According to hybrid DFT (HSE06), orthorhombic Ta3O8 (Pmma) has a max abs(m) in O atomic spheres of 0.35 Bohr magnetons.
According to hybrid DFT (HSE06), rhombohedral TiW(PO4)3 (R3c) has a max abs(m) in W atomic spheres of 0.45 Bohr magnetons.
According to hybrid DFT (HSE06), Mn3B7O13Br (F-43c) has a max abs(m) in Mn atomic spheres of 4.22 Bohr magnetons.
According to hybrid DFT (HSE06), Li2AgPbF8 (Cmmm) has a max abs(m) in Ag atomic spheres of 0.60 Bohr magnetons and a max abs(m) in F atomic spheres of 0.11 Bohr magnetons.